Computed values

* TaNbRu2 [P4/mmm]: DFT-PBEsol elastic modulus C13 199.2 GPa, elastic modulus C33 351.1 GPa, elastic modulus C44 79.92 GPa, νH 0.346, polycrystalline P-wave velocity 5.400 km s⁻¹, vt (polycrystal) 2.621 km s⁻¹